Calculated properties

Q: What does r²SCAN give for L12 CrPt3?
A: The ratio of absorption cross-section to particle volume for a small sphere suspended in water at wavelengths of 400 to 700 nm is 13 μm²/μm³ and the ratio of absorption cross-section to particle volume for a small sphere suspended in water at wavelengths of 700 to 1350 nm is 2.7 μm²/μm³.

Task: estimate the r²SCAN result for Mo2N (I41/amd).
Answer: ratio of absorption cross-section to particle volume for a small sphere suspended in water at wavelengths of 400 to 700 nm 8.5 μm²/μm³ and ratio of absorption cross-section to particle volume for a small sphere suspended in water at wavelengths of 700 to 1350 nm 4.9 μm²/μm³

Q: What does r²SCAN give for Ca2Au3Si (Pmm2)?
A: The ratio of absorption cross-section to particle volume for a small sphere suspended in water at wavelengths of 400 to 700 nm is 23 μm²/μm³ and the ratio of absorption cross-section to particle volume for a small sphere suspended in water at wavelengths of 700 to 1350 nm is 9.1 μm²/μm³.

Q: What does r²SCAN give for LaNi9Si2 (I41/amd)?
A: The ratio of absorption cross-section to particle volume for a small sphere suspended in water at wavelengths of 400 to 700 nm is 17 μm²/μm³ and the ratio of absorption cross-section to particle volume for a small sphere suspended in water at wavelengths of 700 to 1350 nm is 3.5 μm²/μm³.

Q: What does r²SCAN give for CuAl2Se4 (I-42m)?
A: The ratio of absorption cross-section to particle volume for a small sphere suspended in water at wavelengths of 400 to 700 nm is 3.0 μm²/μm³ and the ratio of absorption cross-section to particle volume for a small sphere suspended in water at wavelengths of 700 to 1350 nm is 17 μm²/μm³.

Q: What does r²SCAN give for Sc6Si2Se3S (C2/m)?
A: The ratio of absorption cross-section to particle volume for a small sphere suspended in water at wavelengths of 400 to 700 nm is 19 μm²/μm³ and the ratio of absorption cross-section to particle volume for a small sphere suspended in water at wavelengths of 700 to 1350 nm is 8.6 μm²/μm³.

Q: What does r²SCAN give for Sc3NiRu2 (Cmmm)?
A: The ratio of absorption cross-section to particle volume for a small sphere suspended in water at wavelengths of 400 to 700 nm is 16 μm²/μm³ and the ratio of absorption cross-section to particle volume for a small sphere suspended in water at wavelengths of 700 to 1350 nm is 7.4 μm²/μm³.

Task: estimate the r²SCAN result for PdPt2Zn8 (Immm).
Answer: ratio of absorption cross-section to particle volume for a small sphere suspended in water at wavelengths of 400 to 700 nm 23 μm²/μm³ and ratio of absorption cross-section to particle volume for a small sphere suspended in water at wavelengths of 700 to 1350 nm 3.2 μm²/μm³

Task: estimate the r²SCAN result for Ca3PtZn8 (R-3m).
Answer: ratio of absorption cross-section to particle volume for a small sphere suspended in water at wavelengths of 400 to 700 nm 22 μm²/μm³ and ratio of absorption cross-section to particle volume for a small sphere suspended in water at wavelengths of 700 to 1350 nm 4.4 μm²/μm³

Task: estimate the r²SCAN result for YPd7Ga2 (I4/mmm).
Answer: ratio of absorption cross-section to particle volume for a small sphere suspended in water at wavelengths of 400 to 700 nm 16 μm²/μm³ and ratio of absorption cross-section to particle volume for a small sphere suspended in water at wavelengths of 700 to 1350 nm 4.2 μm²/μm³

Task: estimate the r²SCAN result for TaAl (Cmmm).
Answer: ratio of absorption cross-section to particle volume for a small sphere suspended in water at wavelengths of 400 to 700 nm 17 μm²/μm³ and ratio of absorption cross-section to particle volume for a small sphere suspended in water at wavelengths of 700 to 1350 nm 4.1 μm²/μm³

Q: What does r²SCAN give for Ta2Ru3Pd3 (Pmmm)?
A: The ratio of absorption cross-section to particle volume for a small sphere suspended in water at wavelengths of 400 to 700 nm is 7.5 μm²/μm³ and the ratio of absorption cross-section to particle volume for a small sphere suspended in water at wavelengths of 700 to 1350 nm is 3.4 μm²/μm³.

Q: What does r²SCAN give for LaPd4Au (Cmmm)?
A: The ratio of absorption cross-section to particle volume for a small sphere suspended in water at wavelengths of 400 to 700 nm is 16 μm²/μm³ and the ratio of absorption cross-section to particle volume for a small sphere suspended in water at wavelengths of 700 to 1350 nm is 4.2 μm²/μm³.

Task: estimate the r²SCAN result for CaPt3Ge (P4mm).
Answer: ratio of absorption cross-section to particle volume for a small sphere suspended in water at wavelengths of 400 to 700 nm 16 μm²/μm³ and ratio of absorption cross-section to particle volume for a small sphere suspended in water at wavelengths of 700 to 1350 nm 4.0 μm²/μm³

Q: What does r2SCAN+rVV10 give for Ba2PdP (P21/m)?
A: The ratio of absorption cross-section to particle volume for a small sphere suspended in water at wavelengths of 400 to 700 nm is 15 μm²/μm³ and the ratio of absorption cross-section to particle volume for a small sphere suspended in water at wavelengths of 700 to 1350 nm is 6.5 μm²/μm³.

Q: What does r²SCAN give for NiPd2AuAl4 (R-3m)?
A: The ratio of absorption cross-section to particle volume for a small sphere suspended in water at wavelengths of 400 to 700 nm is 19 μm²/μm³ and the ratio of absorption cross-section to particle volume for a small sphere suspended in water at wavelengths of 700 to 1350 nm is 7.6 μm²/μm³.